gas-phase reaction BCl2(NEt2) → BHCl2 + EtN=CHMe / ωB97M-V//PBE0-D3(BJ) (remark: not checked against measurements) / ΔH‡_298K for a single step 243.1 kJ/mol / one-step free-energy barrier, ΔG‡, at T = 298 K and p = 1 bar 244 kJ/mol / one-step free-energy barrier, ΔG‡, at T = 500 K and p = 1 bar 243 kJ/mol / one-step free-energy barrier, ΔG‡, at T = 700 K and p = 1 bar 242 kJ/mol
wurtzite aluminum nitride (P6_3mc), antisite N on the Al sublattice (NAl), net spin 0 μB at charge 0 and 1 μB at charge -1, in a metastable form at charge -1 / hybrid DFT (HSE06) (remark: a lower electronic state was found; other motions may carry the capture; such barriers missed their lab check, and real ones can be far lower) / Marcus barrier height for hole trapping at the defect with charge -1 0.17 eV
oxidative addition reaction Ru(CO)3 + SiH2Cl2 → Ru(SiH2Cl)Cl(CO)3 in the gas phase / ωB97X-D3(BJ) / ΔS_rxn at 298 K and 1 bar -170.6 J/(mol K) / reaction zero-point energy change ΔE_ZPE 4.8 kJ/mol
atomic H adsorbed on bare NiSi(010), in the setting Pnma, whose b is the shortest axis, coverage 0.89 per nm² / r2SCAN+rVV10 (remark: the thin slab distorts; the surface is metastable, as it has a lower form) / shortest bond from adsorbate H to surface Si 1.50 Å
HexSH adsorbed on α-cristobalite SiO2(101) with 2.4 OSiMe3 and 2.4 OH per nm², coverage 0.61 per nm², intact / rev-vdW-DF2//r2SCAN+rVV10 (remark: not checked against measurements; one of several forms of this termination) / E_ads (negative for stable adsorption) -0.57 eV
reaction Ru(C2H5)Cp(CO)2* → Ru(C2H4)Cp(CO)2* + H* on Ru(0001) precovered with 10.1 O per nm², 1.59 nm² cell / harmonic transition-state theory on rev-vdW-DF2 (remark: this method missed its lab check on clean surfaces' barriers; any barrier to entering the layer is left out; may be too fast, as any rise to the separated fragments isn't counted) / log10 of the reactive uptake coefficient at 300 °C, excluding site blocking by the layer -1.5
free pair of neutral hydrogen and niobium atoms, lowest electronic state found, relative to the separate atoms / scalar-relativistic MP2 (remark: not checked against measurements) / two-body interaction energy at 1.2 Å separation 1.205 eV / two-body interaction energy at 1.3 Å separation -0.396 eV / two-body interaction energy at 1.4 Å separation -1.416 eV
gaseous MoCpMe(CO)3, name: tricarbonyl(cyclopentadienyl)(methyl)molybdenum / ωB97X-D3(BJ) / shortest centre–ligand Mo–C bond distance 1.987 Å / longest center-to-ligand Mo–C distance 2.364 Å / smallest ∠(C–Mo–C) 72 ° / max. bond angle C-Mo-C 133 ° / smallest angle between the Mo–C and Mo–Cp vectors 110 ° / largest C–Mo–Cp(centroid) angle 126 °
dissociation step *CH3C → *CH3 + *C on the Al-terminated (110) facet of Al3Ti / RPBE//rev-vdW-DF2 / barrier height from the adsorbed reactant to the transition state 1.83 eV
aqueous cleavage of the Ge-F bond of [GeF5-F]²⁻ by acid hydrolysis with H3O⁺, 3 further explicit waters, etchant at 1 mol/L, an alternative to the lowest path found, dissociative path / r2SCAN-D4/SMD//B3LYP-D4 (remark: this method missed its lab check; the vibrations don't confirm a saddle) / activation free energy at 25 °C (largest rise from the reactants or any earlier minimum) 74.3 kJ/mol
intermediate of the gas-phase ligand exchange Ru(Me-amd)2(CO)2 + AlH3 → RuH(Me-amd)(CO)2 + AlH2(Me-amd), singlet, with both the old and the new bonds; Me-amd: N,N'-dimethylacetamidinate / ωB97X-D3(BJ) / Al-N bond distance (bond that forms during the reaction) 1.89 Å / aluminum-nitrogen bond order from Mayer analysis for the bond that the reaction forms 0.78
vacancy-compensated Cr-doped Pca2₁ Hf0.5Zr0.5O2, Cr on 6.25% of cation sites and vacancies on 1.56% of O sites, stress-free, one quasi-random Hf15Zr15Cr2O63 cell, uniform polarization reversal through the tetragonal structure / DFT (r2SCAN) (remark: not checked against measurements; the tetragonal structure is distorted) / energy barrier for polarization reversal 64.5 meV per formula unit / energy difference between the reversed and initial states at fixed dopant positions 28.1 meV per formula unit / half the switched polarization along c 45.7 μC cm⁻²